B2GP-PLYP-D3(BJ)//ωB97X-D3(BJ) run on gas-phase dissociative electron attachment e⁻ + nPrSH → CH3CH2CH2S + H⁻, parent molecule: 1-propanethiol (remark: not checked against measurements) finished: 0 K thermochemical limit for the reaction = 3.05 eV
RPBE//r2SCAN+rVV10 run on clean m-ZrO2(-111), etch step *ZrF2 + *O + HF(g) → *ZrF2-F + *O-H (HF splitting its H-F bond; once the site has reacted with 2 HF), surface unit cell of 1.33 nm² (remark: not checked against measurements) finished: E_ads of the reactant prior to reaction (more negative = stronger binding) = -0.45 eV
r²SCAN run on Ag substituting for Ru at the Σ5 (310)[001] symmetric tilt grain boundary in CsCl-type RuAl, one solute atom per 0.84 nm² (remark: not checked against measurements) finished: Rice-Wang ΔW_sep per solute, most favorable free-surface site on either side of the fracture (< 0 embrittling) = -1.11 eV, change in ideal work of separation per area, solute in its most stable free-surface site on either side = -0.21 J m-2, fracture-surface segregation energy, lowest over the sites of both surfaces, relative to substitutional solute in bulk RuAl (negative = attractive) = -1.12 eV
HSE06 on r2SCAN+rVV10 geometries run on perovskite-type CaZrO3, Pnma phase, (001) film biaxially strained by 0% (remark: not checked against measurements) finished: calculated bandgap = 5.7 eV
LAK on r2SCAN geometries run on amorphous InGaZnO4 of low density (5.53 g/cm³), O atom (neighbours Ga at 1.85 Å (which has 4 O), Zn at 2.06 Å (5 O), In at 2.18 Å (5 O); 1.74 Å from the defect) at an O vacancy (charge +2; the missing O was bonded to 2 In and 2 Zn; nearest metals In at 2.0 Å, Zn at 2.5 Å, In at 2.6 Å, Zn at 3.1 Å and Zn at 3.3 Å) (remark: such values missed their lab check; a learned potential made the glass; includes a lasting rearrangement of the glass) finished: electric quadrupole coupling constant C_Q of the O-17 nucleus = -3.95 MHz, quadrupolar asymmetry = 0.55
HSE06 run on wurtzite GaN [P63mc, #186], Pt_{Ga} center, charge 0, spin 3/2, about C3v symmetry, nucleus: Ga with 4 N at 1.93 to 1.95 Å, 3.2 Å from the atom with the most spin, mean of 3 alike finished: spin-up minus spin-down electron count in the atom's Voronoi cell = 0.007 electrons, net p-electron spin within the atom's projector augmented-wave sphere = 0.002 electrons, d-orbital spin population in the atom's PAW sphere = 0.004 electrons
BEEF-vdW on rescaled rev-vdW-DF2 geometries run on single W_Si defect 1.4 Å beneath the Si-terminated NiSi2(111) surface (remark: the same calculation in rev-vdW-DF2 missed its lab check on pure metals) finished: E_f(W_Si) with respect to solid W and Si = 1.71 eV, segregation energy relative to the equivalent site 4.6 Å below the surface (negative if this site is favored) = 0.43 eV
B3LYP-D4/C-PCM with 12 explicit outer waters run on [Fe(CN)4(H2O)2]− in water, octahedral, doublet, ligand bound by 4 C; ligand, in any protonation state: cyanide finished: average distance from iron to the carbon donor atoms of the ligand = 1.943 Å, Fe–water bond distance (avg.) = 1.990 Å, number of H-bonds donated to outer-shell waters = 4, hydrogen-bond number N_HB (donor: outer waters, acceptor: solute) = 6
PBE0-D3(BJ)//ωB97X-D3(BJ) run on the gas-phase protolysis Rh(C2H4)2Cp + HCl → Rh(C2H4)2Cl + CpH (remark: the same calculation in ωB97M-V missed its lab check on activation energies; a lower saddle may exist) finished: H(TS) − H(separated reactants) at 298 K on the singlet (S = 0) surface = 90.3 kJ mol⁻¹
r2SCAN-D4//ωB97X-D3(BJ) run on gas-phase dissociation AlCl(OtBu) → Al(OtBu) + Cl (remark: not checked against measurements) finished: bond dissociation energy D_0 = 3.29 eV
DD-PBE0 on HSE06 geometries run on hafnon (HfSiO4), N_{O} center, charge +3, spin 1, about C1 symmetry, nucleus: O with 1 N at 1.29 Å, 1 Si at 1.77 Å and 1 Hf at 2.68 Å, 1.29 Å from the atom with the most spin (remark: this charge is never the stable one; a lower, rearranged state exists) finished: ¹⁷O A_iso = -18.1 MHz, anisotropic part b of the ¹⁷O hyperfine interaction (A∥ = a_iso + 2b) = 13.7 MHz, ¹⁷O C_Q = -9.91 MHz, spin-up minus spin-down electron count in the atom's Voronoi cell = 0.297 electrons
PBE0-D3(BJ)//ωB97X-D3(BJ) run on cleavage of the TiF3(PH3)–F bond in gas-phase TiF4(PH3) (remark: not checked against measurements) finished: bond dissociation energy D_0 = 5.34 eV